crystal	space group	system	theory	remark	result	lab value
trigonal Hg$_2$ZnSeTe$_2$	P3m1	-	Stillinger-Weber (force field)	-	elastic constant C44 16.73 GPa; Poisson's ratio (Hill average) 0.348; longitudinal speed of sound in a polycrystal 3.055 km/s; transverse speed of sound in a polycrystal 1.476 km/s; elastic Debye temperature 159.7 K	-
monoclinic CoNi	C2/m	-	r2SCAN meta-GGA	-	volume 10.6 Å³/atom	-
trigonal Mo$_3$Pt$_2$NiSi$_3$	P3m1	-	PET-OMat-S (machine-learned potential)	-	lowest optical phonon at the zone centre (negative if imaginary) 51.97 cm⁻¹	-
Mn3Ge	P63/mmc	at 4 GPa	DFT-LDA	-	calculated band gap 0.00 eV	Mn3Ge (phase not stated) at ambient pressure: band gap = 0 eV (a metal, no gap)
cubic FeIr$_3$	Pm$\bar{3}$m	ε_[001] = +0.8%, uniaxial	PBEsol+DMFT	-	largest lasting moment of a d shell in the paramagnet 0.851 μB; largest instantaneous moment of a d shell 2.051 μB; mass enhancement of the quasiparticles 1.425	-
triclinic In$_4$ZrTe$_4$	P$\bar{1}$	-	PET-OMAD-S+D3(BJ) (machine-learned potential)	-	bulk modulus 36 GPa	-
RbVBr6	F-43m	-	PET-OMat-S (machine-learned potential)	-	bulk modulus 5 GPa	-
triclinic C$_6$H$_{12}$N$_4$O$_8$Sn	P$\bar{1}$	-	rVV10	-	volume 10.4 Å³/atom	-
tetragonal Zn$_5$OTe$_4$	I$\bar{4}$	-	GGA-PBEsol	-	volume 23.7 Å³/atom	-
orthorhombic Ni$_3$Au$_2$Ga	Cmmm	-	DFT-LDA	-	density of states within about 0.2 eV of the Fermi level 0.567 states/eV per atom	-
rhombohedral Mg$_2$RhCuO$_6$	R3	ε_[11$\bar{2}$0] = +2%, uniaxial	GGA-PBEsol	-	energy relative to the unstrained cell 2.123 meV/atom; uniaxial stress, positive in tension 3.555 GPa	-
orthorhombic Ru$_3$Si$_2$B$_2$	Cmmm	-	GGA-PBEsol	-	volume 10.7 Å³/atom	-
tetragonal TiFeNi$_2$	I4/mmm	fixed TiFePt$_2$ cell	GGA-PBEsol	doubtful	net magnetic moment 0.62 μB/atom	-
orthorhombic Mg$_3$PdAu$_5$Zn$_3$	Imm2	+1.5% [100] uniaxial strain, lateral dimensions fixed	HSE06 hybrid DFT	-	density of states within about 0.4 eV of the Fermi level 0.228 states/eV per atom; energy relative to the unstrained cell 1.984 meV/atom; uniaxial stress, positive in tension 2.415 GPa	-
monoclinic MoPt$_3$Se$_8$	C2/m	-	DFT-LDA	-	density of states within about 0.4 eV of the Fermi level 0.404 states/eV per atom	-
tetragonal Ga$_5$N$_4$P	I$\bar{4}$m2	biaxially strained by -0.5% in the (001) plane	r2SCAN meta-GGA	-	strain normal to the (001) plane 0.551 %	-